film of La3In on Ga2AsSb(110) / DFT-r2SCAN / interface energy: -2.04 J/m²
YIr2 on GaN(000-1) / DFT-r2SCAN / interface energy: 0.87 J/m²
film of RhSi on Ge(111) / DFT-r2SCAN / interface energy: 0.91 J/m²
film of VSi2 on O-terminated diamond(110) / DFT-r2SCAN / interface energy: -2.12 J/m²